First-principles data

| Crystal | Symmetry | Method | Remark | Bulk modulus B0 [GPa] |
|---|---|---|---|---|
| trigonal CoAgAl | P3m1 | DFT-PBEsol | - | 129 |
| orthorhombic BaAgAlGa2 | Imm2 | SevenNet-l3i5 (machine-learned potential) | - | 50 |
| cubic PbIn2O4 | Fd-3m | DFT-HSE06 | - | 132 |
| tetragonal Y6Cu4AgAu | I4/mmm | DFT-PBEsol | - | 81 |
| Mn2Co3GaS8 | R-3m | DFT-PBEsol | not the ground state | 83 |
| tetragonal NbIr2Al3 | P4/mmm | DFT-PBEsol | - | 204 |
| orthorhombic MoCo | Pnma | DFT-PBEsol | - | 279 |
| trigonal ordered Na0.5Li0.5VS2 | P-3m1 | rVV10 | - | 78 |
| tetragonal Nb2Fe2In | P4/mbm | MACE-MPA-0 (machine-learned potential) | - | 142 |
| BaAu2Si | P63/mmc | DFT-r2SCAN | - | 66 |
| tetragonal Mo3Ru4Ti | I4/mmm | PET-OMat-S (machine-learned potential) | - | 243 |
| monoclinic LiH2I | P2_1/m | rev-vdW-DF2 | - | 8 |
| SnTe2 | R-3m | vdW-DF-cx | - | 47 |
| monoclinic Sn2GeZnS4 | Pm | rVV10 | - | 27 |
| hexagonal Hf2V3N5 | P-6m2 | SevenNet-l3i5 (machine-learned potential) | - | 287 |
| tetragonal Mo10CuAgAl4 | I-42m | SevenNet-0 (machine-learned potential) | - | 195 |